crystal & case & theory & remark & result \\
\hline
reaction NH$_3$* + O* → NH$_2$* + OH* on Mo(110) precovered with 10.7 O per nm² & 1.12 nm² cell & r2SCAN+rVV10//rev-vdW-DF2 & the same calculation in rev-vdW-DF2 missed its lab check on clean surfaces' barriers; the layer has a lower arrangement that the search missed; the layer rearranges into a higher form than its reference, and a lower one may exist & activation barrier from the separately adsorbed reactants 1.25 eV; reverse activation barrier from the separately adsorbed products 1.12 eV; energy of the transition state less that on the clean surface, both relative to the gas 0.55 eV \\
the reaction CH2NCCH* + O* → CHCNCH* + OH* on Ru(10-11) & - & optB88-vdW//rev-vdW-DF2 & the same calculation in rev-vdW-DF2 missed its lab check & activation barrier from the separately adsorbed reactants 1.96 eV \\